YCo2P2 in P4/nmm, on the lattice of YRh2P2 by OFR2 -> magnetic moment per atom 0.2 μ_B/atom
orthorhombic Co₃Pt in Imm2, No. 44 by DFT-PBEsol -> magnetic moment per atom 1.3 μ_B/atom
rhombohedral AgAu₅Co in R3m, No. 160, magnetic moments reversed on every other (0001) plane by DFT (r2SCAN) -> magnetic moment per atom 0.0 μ_B/atom
tetragonal Ag₂NiS₄Sn in I4̄, No. 82 by DFT (r2SCAN) -> magnetic moment per atom 0.0 μ_B/atom
tetragonal Cu₂LuO₄ in I4₁/a, No. 88, under uniaxial strain of +2% in the [001] direction, other dimensions fixed by DFT-PBEsol -> magnetic moment per atom 0.1 μ_B/atom
monoclinic Sr₂FeNbO₆ (strontium iron niobate) in C2/m, No. 12, +2.4% uniaxial strain parallel to [010] by DFT-PBEsol (remark: not the ground state) -> magnetic moment per atom 0.5 μ_B/atom
tetragonal FeGa₂Ti₂ in P4/mbm, No. 127, biaxially strained by +3% in the (001) plane, cell otherwise fixed by DFT-PBEsol -> magnetic moment per atom 0.2 μ_B/atom
KFeSe2 in C2/c by DFT (LDA) -> magnetic moment per atom 0.0 μ_B/atom
tetragonal CaCu₂S₄V in I4̄2m, No. 121, P = 3 GPa by SCAN -> magnetic moment per atom 0.1 μ_B/atom
tetragonal MgNi₅Sn in P4/mmm, No. 123, using the MgPd₅Sn cell parameters by DFT (r2SCAN) -> magnetic moment per atom 0.2 μ_B/atom
ZrNi4Sb in F-43m by DFT-PBEsol -> magnetic moment per atom 0.2 μ_B/atom
tetragonal Fe₆Mn₃Ni₂Pd in P4/mmm, No. 123, using the Fe₆Pt₃PdNi₂ cell parameters by DFT-PBEsol -> magnetic moment per atom 2.3 μ_B/atom
tetragonal Co₂Ga₃Pt in P4/mmm, No. 123, using the Ru₂PtGa₃ cell parameters by DFT (r2SCAN) -> magnetic moment per atom 0.3 μ_B/atom
tetragonal Co₅Ir in P4/mmm, No. 123 by r2SCAN+rVV10 -> magnetic moment per atom 1.7 μ_B/atom
NpAsS in P4/nmm, +1.5% biaxial strain in the (001) plane by hybrid DFT (HSE06) (remark: doubtful: the k-mesh, or the interpolation on it, may be too coarse) -> magnetic moment per atom 1.3 μ_B/atom
cubic CoPt₇ in Fm3̄m, No. 225, -1% (001) biaxial strain by HISS (remark: doubtful) -> magnetic moment per atom 0.7 μ_B/atom
Np3Te4 in I-43d by DFT (r2SCAN) -> magnetic moment per atom 1.9 μ_B/atom
monoclinic FeMnS₃ in P2₁/m, No. 11 by DFT (LDA) -> magnetic moment per atom 0.6 μ_B/atom
Cd2Ru3O8 in C2/m by hybrid DFT (HSE06) -> magnetic moment per atom 0.3 μ_B/atom
L12 GeMn₃, -0.8% (111) biaxial strain by GAM -> magnetic moment per atom 2.7 μ_B/atom [expt.: unstrained GeMn3 (D0_22, I4/mmm): saturation moment per atom 0.23 μB (298 K, composition Mn3.4Ge)]
PuSi2 in P6/mmm by DFT (LDA) (remark: not the ground state) -> magnetic moment per atom 1.7 μ_B/atom
MoNbSeTe3 in P3m1 by SOGGA -> magnetic moment per atom 0.0 μ_B/atom
tetragonal Ga₂Mn₅Sn in I4̄m2, No. 119 by DFT-PBEsol (remark: not the ground state) -> magnetic moment per atom 0.0 μ_B/atom
tetragonal ordered Mg₀.₅Cd₀.₅Co in P4/mmm, No. 123 by DFT-PBEsol (remark: not the ground state) -> magnetic moment per atom 0.6 μ_B/atom
tetragonal MgMn₄Se₂Te₃ in I4̄m2, No. 119, FM by hybrid DFT (HSE06) -> magnetic moment per atom 2.0 μ_B/atom
monoclinic Au₃Fe₂Ir₄ in C2/m, No. 12 by MGGAC -> magnetic moment per atom 1.0 μ_B/atom
AlB2-type manganese diboride, +2.25% shear deformation between [11̄00] and [0001] by AM05 -> magnetic moment per atom 0.0 μ_B/atom [expt.: unstrained MnB2 (AlB2 type, P6/mmm): saturation moment per atom 0.0633 μB]
Y2Co5P2 in P4/mmm, +3% biaxial strain in the (001) plane, other dimensions held by MGGAC -> magnetic moment per atom 0.5 μ_B/atom
orthorhombic Ag₂Cu₂EuGe₄La in C222, No. 21, using the SrEuAg₂Cu₂Ge₄ cell parameters by DFT-PBEsol -> magnetic moment per atom 0.7 μ_B/atom
cubic Co₂Ta in Fd3̄m, No. 227, biaxially strained by +1.5% in the (001) plane, cell otherwise fixed by DFT-PBEsol -> magnetic moment per atom 0.2 μ_B/atom
orthorhombic Co₂O₃ (dicobalt trioxide) in Cmcm, No. 63 by DFT-PBEsol (remark: not the ground state) -> magnetic moment per atom 0.7 μ_B/atom
rhombohedral Ba₆Ni₅O₁₅ in R32, No. 155 by DFT-PBEsol -> magnetic moment per atom 0.1 μ_B/atom